Computed values

Mg3Hg5S8 (R3m, #160); DFT (r2SCAN); cell volume per atom 24.8 Å^3/atom
Y3GaSe2 (Immm, #71), at 1.5 gigapascals; DFT (r2SCAN); cell volume per atom 24.2 Å^3/atom
PbZn2O3 (Immm, #71); DFT (PBEsol); cell volume per atom 12.5 Å^3/atom
Ti2SnN (P63/mmc); DFT (PBEsol); cell volume per atom 14.2 Å^3/atom
Ca3Ti2O7 (Cmc21); DFT (PBEsol); cell volume per atom 11.8 Å^3/atom
Ga2Al5P4As3 (R3m, #160), (10-10) plane strained biaxially by +1.5%; DFT (r2SCAN); cell volume per atom 21.9 Å^3/atom
Cu4Hg2SiGeS4Se4 (P1, #1), at 4 gigapascals; MACE-MPA-0 (machine-learned potential); cell volume per atom 20.7 Å^3/atom
Fe5Si (Cmmm, #65); PET-OMat-S (machine-learned potential); cell volume per atom 11.2 Å^3/atom